DFT results

When Ni60Al15N25 in the amorphous state (MQ structure, ferromagnetic initial magnetization) is calculated with DFT-PBEsol (remark: some light atoms bonded to each other; a learned potential made the glass), the average absolute atomic magnetic moment is 0.00 μ_B and the maximum atomic magnetic moment magnitude is 0.00 μ_B. We ran DFT-PBEsol on manganese atoms randomly occupying molybdenum lattice sites in Mo (Im-3m, #229) (c = 12.0/100 per lattice site, FM starting guess) (remark: from only two cells) and found that its average magnitude of the atomic magnetic moments is 0.27 μ_B and its maximum absolute atomic magnetic moment is 2.22 μ_B. We ran LDA on PBEsol geometries on randomly placed interstitial O atoms in VSi2 (P6222) (12.2 per 100 lattice sites, begun with parallel moments) (remark: the interstitials may not be on their most stable site) and found that its average magnitude of the atomic magnetic moments is 0.00 μ_B and its maximum absolute atomic magnetic moment is 0.11 μ_B. When Co65Mo35 in the amorphous state (MQ structure, ferromagnetic initial magnetization) is calculated with r2SCAN on PBEsol geometries (remark: this functional tends to overestimate metals' moments; a learned potential made the glass), the average absolute atomic magnetic moment is 0.85 μ_B and the maximum atomic magnetic moment magnitude is 1.79 μ_B. We ran LDA on PBEsol geometries on Co35Ta65 in the amorphous state (MQ structure, ferromagnetic initial magnetization) (remark: a learned potential made the glass) and found that its average absolute atomic magnetic moment is 0.00 μ_B and its maximum atomic magnetic moment magnitude is 0.00 μ_B. When anti-site disordering in Ru-Al compound Ru2Al3 (I4/mmm, #139) (degree of long-range order 0.75 on a scale from 0 (random) to 1 (ordered), ferromagnetic initial guess) is calculated with r2SCAN on PBEsol geometries (remark: some moments ended antiparallel, which may not be the lowest order; this functional tends to overestimate metals' moments; relaxed without spin), the average magnitude of the atomic magnetic moments is 0.03 μ_B and the maximum absolute atomic magnetic moment is 1.59 μ_B. When randomly placed Mo atoms on Si sites in MoSi2 (I4/mmm) (5.8 per 100 lattice sites, or 9% of the Si sites, begun with parallel moments) is calculated with LDA on PBEsol geometries (remark: relaxed without spin), the average magnitude of the atomic magnetic moments is 0.00 μ_B and the maximum absolute atomic magnetic moment is 0.00 μ_B.